First-principles data

The reaction O-AlMeCl* + H2O → O-AlMe(OH)* + HCl (co-reactant's ligand exchange; following O-H* + AlMe2Cl → O-AlMeCl* + CH4; the grafted Al is bonded to one O and one OH of the surface) on α-cristobalite SiO2(101) surface with 4.9 single silanol groups/nm² (1.63 nm² cell) was studied in HSE06-D3(BJ)//r2SCAN+rVV10 with a CCSD(T) cluster correction (remark: r2SCAN+rVV10 missed its lab check on barriers; a higher saddle may lie on the way), where its activation energy E_a measured from the adsorbed state equals 1.41 eV, its transition state energy E_TS referenced to the non-interacting reactants equals 0.35 eV and its reverse barrier, largest rise from a minimum to a saddle equals 0.48 eV.